Calculations on W-for-Si substitutional defect at the coincidence heterointerface between C54 TiSi2(001) and Si-terminated 3C-SiC(111) (one solute atom in 0.59 nm², cells matched 3:7 at the surfaces, in-plane twist 10.7°, SiC strains 1.6% and 1%, abc setting ordered shortest to longest) with RPBE (remark: the same calculation in r2SCAN missed its lab check; an idealized interface, with no sites tried inside the SiC; includes a transfer of charge that parted faces wouldn't have) yield an effect of solute on work of separation, per solute atom, Rice-Wang (positive = cohesion-enhancing, negative = embrittling), SiC-side fracture surface carrying the solute of 3.35 eV.
Calculations on P at the fcc Cu Σ13 (510)[001] symmetric tilt boundary (one solute per 0.98 nm² of boundary area) with DFT (r2SCAN) (remark: only its sign was checked against measurements) yield a Rice-Wang ΔW_sep per solute, most favorable free-surface site on either side of the fracture (< 0 embrittling) of -0.81 eV and an areal change in separation energy caused by the solute, for the most favorable site on either fracture surface of -0.13 J/m^2.
Calculations on interfacial Pd in the Mo(110)/N-TiN(111) coincidence interface (N-terminated TiN) (1 solute per 0.98 nm², 14:13 surface unit cell match, twist angle 0.8°, TiN strain 0.2% and -2.7%) with RPBE (remark: the same calculation in r2SCAN missed its lab check; an idealized interface, with no sites tried inside the TiN; the fracture surfaces are metastable) yield a Rice-Wang embrittlement energy per solute atom, signed negative for embrittlers and positive for cohesion enhancers, solute ending up on the Mo fracture surface of -1.16 eV.
Calculations on W at the metal/ceramic-type coincidence boundary joining Cu(111) to the Si-terminated (111) face of 3C-SiC (1 solute per 0.72 nm², 13:9 surface unit cell match, twist angle 13.9°, SiC strain -1.4% and -1.4%) with DFT (PBEsol) (remark: the same calculation in r2SCAN missed its lab check; an idealized interface, with no sites tried inside the SiC; the conductor would break within itself first; includes a transfer of charge that parted faces wouldn't have) yield an effect of solute on work of separation, per solute atom, Rice-Wang (positive = cohesion-enhancing, negative = embrittling), SiC-side fracture surface carrying the solute of 1.58 eV.
With RPBE, we obtain for Mn substituting for Si at the coincidence interface of Si-terminated NiSi2(111) with Ti-terminated TiN(111) (one solute atom per 0.88 nm², matched at 7:12 surface cells, rotated by 10.9°, TiN strained by -2.8% and -2.8%) (remark: the same calculation in r2SCAN missed its lab check; an idealized interface, with no sites tried inside the TiN; the conductor would break within itself first) an effect of solute on work of separation, per solute atom, Rice-Wang (positive = cohesion-enhancing, negative = embrittling), NiSi2-side fracture surface carrying the solute of 0.48 eV.
Calculations on Ag at the coincidence interface of Mo(110) with N-terminated wurtzite AlN(000-1) (one solute atom per 0.84 nm², matched at 6:5 surface cells, rotated by 19.5°, AlN strained by 1.4% and -0.6%) with DFT (r2SCAN) (remark: this method missed its lab check; an idealized interface, with no sites tried inside the AlN) yield a Rice-Wang embrittlement energy per solute atom, signed negative for embrittlers and positive for cohesion enhancers, solute ending up on the Mo fracture surface of -0.73 eV and a change in ideal work of separation per area, solute remaining on the Mo surface of -0.14 J/m^2.
With DFT (PBEsol), we obtain for Ar at the Σ5 symmetric tilt grain boundary with [001] tilt axis and (210) GB plane in bcc Mo (one solute per 0.89 nm² of boundary area) (remark: only its sign in r2SCAN was checked against measurements) a solute-induced change in the work of separation per solute atom in the Rice-Wang model, solute staying where cleavage leaves it (negative = embrittling) of -6.17 eV.
With RPBE, we obtain for Mo segregated to the coincidence interface between Ir(111) and N-terminated wurtzite AlN(000-1) (1 solute per 0.77 nm², 4:3 surface unit cell match, twist angle 30°, AlN strain 1% and 1%) (remark: the same calculation in r2SCAN missed its lab check; an idealized interface, with no sites tried inside the AlN; the fracture surfaces are metastable) a Rice-Wang embrittlement energy per solute atom, signed negative for embrittlers and positive for cohesion enhancers, solute ending up on the Ir fracture surface of -0.15 eV.
Calculations on W segregant at the N-terminated Ir(111)/TiN(111) coincidence interface (1 solute per 1.02 nm², 16:13 surface unit cell match, twist angle 13.9°, TiN strain 0.8% and 0.8%) with DFT (PBEsol) (remark: the same calculation in r2SCAN missed its lab check; an idealized interface, with no sites tried inside the TiN) yield an effect of solute on work of separation, per solute atom, Rice-Wang (positive = cohesion-enhancing, negative = embrittling), TiN-side fracture surface carrying the solute of 1.50 eV.
Calculations on Zr segregated at the Σ5 (310)[001] symmetric tilt grain boundary in fcc Al (one solute per 1.01 nm² of boundary area) with RPBE (remark: only its sign in r2SCAN was checked against measurements; may depend on the cell's size) yield a solute-induced change in the work of separation per solute atom in the Rice-Wang model, solute staying where cleavage leaves it (negative = embrittling) of 1.09 eV.
With RPBE, we obtain for Sn at the Σ7 (321)[-111] symmetric tilt grain boundary in fcc Rh (one solute atom per 0.81 nm²) (remark: only its sign in r2SCAN was checked against measurements) a Rice-Wang ΔW_sep per solute, most favorable free-surface site on either side of the fracture (< 0 embrittling) of -1.40 eV.
With RPBE, we obtain for Mo replacing Si at the (114)[1-10] STGB in C11b WSi2 (one solute per 0.82 nm² of boundary area) (remark: not checked against measurements; the fracture surfaces are metastable) a Rice-Wang ΔW_sep per solute, most favorable free-surface site on either side of the fracture (< 0 embrittling) of 0.25 eV.
With DFT (PBEsol), we obtain for tin at the Σ13 (31-40)[0001] symmetric tilt boundary of hexagonal close-packed Ru (one solute per 0.83 nm² of boundary area) (remark: only its sign in r2SCAN was checked against measurements) a solute-induced change in the work of separation per solute atom in the Rice-Wang model, solute staying where cleavage leaves it (negative = embrittling) of -1.35 eV.
With DFT (r2SCAN), we obtain for W substituting for Sc at the Al3Sc(111)/N-terminated TiN(111) coincidence interface (1 solute per 0.87 nm², 1:4 surface unit cell match, twist angle 0°, TiN strain -3.4% and -3.4%) (remark: this method missed its lab check; an idealized interface, with no sites tried inside the TiN; the conductor would break within itself first) an effect of solute on work of separation, per solute atom, Rice-Wang (positive = cohesion-enhancing, negative = embrittling), Al3Sc-side fracture surface carrying the solute of -0.81 eV and a change in interfacial work of separation ΔW_sep per area, solute on the Al3Sc side after fracture of -0.15 J/m^2.
With RPBE, we obtain for the C54 TiSi2(001)/bcc Ta(110) coincidence interface with C at a substitutional Si site (one solute atom every 1.18 nm², tantalum strained 1.6% and 0.2% to fit a 6:15 ratio of surface cells at 10.7° rotation, in the setting with a shortest and c longest) (remark: the same calculation in r2SCAN missed its lab check; an idealized interface, with no sites tried inside the Ta; a lower, rearranged form isn't counted; the conductor would break within itself first) an effect of solute on work of separation, per solute atom, Rice-Wang (positive = cohesion-enhancing, negative = embrittling), TiSi2-side fracture surface carrying the solute of -0.71 eV.
Calculations on Co_Si at the coincidence-site interface between C54 TiSi2(001) and bilayer graphene (1 solute/0.59 nm², 1:4 surface cells, twisted by 0.1°, graphene strained by -2.8% and -3.4% in plane, shortest axis a and longest c) with RPBE+D4 (remark: the same calculation in r2SCAN missed its lab check; an idealized interface, with no sites tried inside the graphene; the fracture surfaces are metastable) yield an effect of solute on work of separation, per solute atom, Rice-Wang (positive = cohesion-enhancing, negative = embrittling), TiSi2-side fracture surface carrying the solute of 0.15 eV.
Calculations on ruthenium substituting for scandium at the Σ3 (112)[1-10] symmetric tilt grain boundary in L1_2 Al3Sc (one solute per 1.64 nm² of boundary area) with RPBE (remark: not checked against measurements; the cut leaves faces that lie above the crystal's plain ones) yield a Rice-Wang ΔW_sep per solute, most favorable free-surface site on either side of the fracture (< 0 embrittling) of -0.42 eV.
Calculations on Nb solute at the CSL-matched Mo(110)‖Ti(0001) interface (1 solute per 1.05 nm², 15:14 surface unit cell match, twist angle 0.4°, Ti strain 1.4% and -0.6%) with DFT (r2SCAN) (remark: this method missed its lab check; an idealized interface, with no sites tried inside the Ti; the partner has distorted; may depend strongly on the coverage; the host has moments that may be an artifact) yield a Rice-Wang embrittlement energy per solute atom, signed negative for embrittlers and positive for cohesion enhancers, solute ending up on the Ti fracture surface of 1.82 eV and a change in ideal work of separation per area, solute remaining on the Ti surface of 0.28 J/m^2.
Calculations on Sn segregant at the Ti-terminated Rh(111)/TiN(111) coincidence interface (1 solute per 1.00 nm², 16:13 surface unit cell match, twist angle 13.9°, TiN strain -0.4% and -0.4%) with DFT (r2SCAN) (remark: this method missed its lab check; an idealized interface, with no sites tried inside the TiN; the conductor would break within itself first) yield a Rice-Wang embrittlement energy per solute atom, signed negative for embrittlers and positive for cohesion enhancers, solute ending up on the Rh fracture surface of -1.24 eV and a change in ideal work of separation per area, solute remaining on the Rh surface of -0.20 J/m^2.
With DFT (PBEsol), we obtain for Cu substituted for Mo at the coincidence heterointerface between (110)-oriented tetragonal MoSi2 and (0001)-oriented β-Si3N4 (1 solute per 0.53 nm², 3:1 surface unit cell match, twist angle 29.9°, Si3N4 strain 3.1% and 2.8%) (remark: the same calculation in r2SCAN missed its lab check; an idealized interface, with no sites tried inside the Si3N4; the fracture surfaces are metastable) an effect of solute on work of separation, per solute atom, Rice-Wang (positive = cohesion-enhancing, negative = embrittling), MoSi2-side fracture surface carrying the solute of 0.19 eV.
With DFT (PBEsol), we obtain for substitutional Co on Al sites at the RuAl(110)/O-terminated α-quartz SiO2(0001) coincidence interface (1 solute per 1.26 nm², 10:6 surface unit cell match, twist angle 0°, SiO2 strain 1.1% and -1%) (remark: the same calculation in r2SCAN missed its lab check; an idealized interface, with no sites tried inside the SiO2; the partner has distorted; the interface was relaxed in a higher electronic state; may depend strongly on the coverage; the conductor would break within itself first; the fracture surfaces are metastable; the bare oxygen-rich face may have a lower form) an effect of solute on work of separation, per solute atom, Rice-Wang (positive = cohesion-enhancing, negative = embrittling), RuAl-side fracture surface carrying the solute of -0.55 eV.
With DFT (r2SCAN), we obtain for interfacial Cu replacing Sc in the CSL-matched Al3Sc/3C-SiC (111)/(111) interface with Si-terminated 3C-SiC (1 solute per 1.16 nm², 4:13 surface unit cell match, twist angle 13.9°, SiC strain 4.1% and 4.1%) (remark: this method missed its lab check; an idealized interface, with no sites tried inside the SiC; the conductor would break within itself first) an effect of solute on work of separation, per solute atom, Rice-Wang (positive = cohesion-enhancing, negative = embrittling), Al3Sc-side fracture surface carrying the solute of 0.84 eV and a change in interfacial work of separation ΔW_sep per area, solute on the Al3Sc side after fracture of 0.12 J/m^2.
Calculations on interstitial hydrogen (H) at the metastable coincident interface between Ta-terminated WC-type TaN(0001) and Al-terminated θ-CuAl2(001) (1 solute per 1.08 nm², 3:15 surface unit cell match, twist angle 15°, TaN strain 0.1% and -3.7%) with DFT (r2SCAN) (remark: this method missed its lab check; an idealized interface, with no sites tried inside the TaN; the clean interface may be only metastable; the fracture surfaces are metastable; the host has moments that may be an artifact; the conductor would break within itself first) yield an effect of solute on work of separation, per solute atom, Rice-Wang (positive = cohesion-enhancing, negative = embrittling), CuAl2-side fracture surface carrying the solute of -0.48 eV and a change in interfacial work of separation ΔW_sep per area, solute on the CuAl2 side after fracture of -0.07 J/m^2.
With DFT (PBEsol), we obtain for S at the Cu/β-Si3N4 coincidence phase boundary, (111) plane of Cu against (0001) plane of β-Si3N4 (1 solute per 0.50 nm², 9:1 surface unit cell match, twist angle 0°, Si3N4 strain -0.3% and -0.3%) (remark: the same calculation in r2SCAN missed its lab check; an idealized interface, with no sites tried inside the Si3N4; the conductor would break within itself first; the fracture surfaces are metastable; holds only for this coverage, as the guest rebuilds the face; includes a transfer of charge that parted faces wouldn't have) an effect of solute on work of separation, per solute atom, Rice-Wang (positive = cohesion-enhancing, negative = embrittling), Si3N4-side fracture surface carrying the solute of -1.04 eV.
With DFT (PBEsol), we obtain for Ru replacing Ni at the Σ5 (310) symmetric tilt boundary about [001] in fluorite-structured NiSi2 (one solute per 0.92 nm² of boundary area) (remark: not checked against measurements; the fracture surfaces are metastable; the cut leaves faces that lie above the crystal's plain ones) a Rice-Wang ΔW_sep per solute, most favorable free-surface site on either side of the fracture (< 0 embrittling) of 0.23 eV.
With DFT (PBEsol), we obtain for Ta substituting for Si at the coincidence interface of Si-terminated CoSi2(111) with Ta-terminated WC-type TaN(0001) (1 solute per 0.86 nm², 7:12 surface unit cell match, twist angle 10.9°, TaN strain -2.2% and -2.2%) (remark: the same calculation in r2SCAN missed its lab check; an idealized interface, with no sites tried inside the TaN; the conductor would break within itself first) an effect of solute on work of separation, per solute atom, Rice-Wang (positive = cohesion-enhancing, negative = embrittling), CoSi2-side fracture surface carrying the solute of 0.24 eV.
Calculations on H at the Σ3 (111)[1-10] symmetric tilt grain boundary of bcc Ta (one solute per 0.76 nm² of boundary area) with RPBE (remark: only its sign in r2SCAN was checked against measurements) yield a Rice-Wang ΔW_sep per solute, most favorable free-surface site on either side of the fracture (< 0 embrittling) of -0.42 eV.
With RPBE, we obtain for Mo at the coincidence interface of Ru(0001) with N-terminated WC-type TaN(0001) (one solute atom per 1.01 nm², matched at 16:13 surface cells, rotated by 13.9°, TaN strained by 2.2% and 2.2%) (remark: the same calculation in r2SCAN missed its lab check; an idealized interface, with no sites tried inside the TaN; the fracture surfaces are metastable) an effect of solute on work of separation, per solute atom, Rice-Wang (positive = cohesion-enhancing, negative = embrittling), TaN-side fracture surface carrying the solute of 0.32 eV.
Calculations on B solute at the Σ19 (116)/[1-10] symmetrical tilt grain boundary of bcc W (one solute per 0.62 nm² of boundary area) with DFT (r2SCAN) (remark: only its sign was checked against measurements) yield a solute-induced change in the work of separation per solute atom in the Rice-Wang model, solute staying where cleavage leaves it (negative = embrittling) of 0.34 eV and a ΔW_sep per unit area, no solute redistribution after cleavage of 0.09 J/m^2.
With DFT (r2SCAN), we obtain for Ta at the fcc Ir Σ9 (114)[1-10] symmetric tilt GB (one solute per 1.25 nm² of boundary area) (remark: only its sign was checked against measurements; the parted cell's thin grains changed as it relaxed) a Rice-Wang ΔW_sep per solute, most favorable free-surface site on either side of the fracture (< 0 embrittling) of 0.08 eV and an areal change in separation energy caused by the solute, for the most favorable site on either fracture surface of 0.01 J/m^2.
Calculations on Mn substituting for Co at the Σ9 (221)[1-10] symmetric tilt grain boundary in fluorite CoSi2 (one solute atom per 1.27 nm²) with DFT (PBEsol) (remark: not checked against measurements; a lower, rearranged form isn't counted; the fracture surfaces are metastable) yield a Rice-Wang ΔW_sep per solute, most favorable free-surface site on either side of the fracture (< 0 embrittling) of -0.50 eV.
Calculations on palladium at the coincidence-lattice interface of iridium (111) with the oxygen-terminated (0001) face of α-quartz SiO2 (1 solute per 0.83 nm², 13:4 surface unit cell match, twist angle 13.9°, SiO2 strain -0.4% and -0.4%) with DFT (r2SCAN) (remark: this method missed its lab check; an idealized interface, with no sites tried inside the SiO2; the partner has distorted; the fracture surfaces are metastable; the bare oxygen-rich face may have a lower form) yield a Rice-Wang embrittlement energy per solute atom, signed negative for embrittlers and positive for cohesion enhancers, solute ending up on the Ir fracture surface of 0.38 eV and a change in ideal work of separation per area, solute remaining on the Ir surface of 0.07 J/m^2.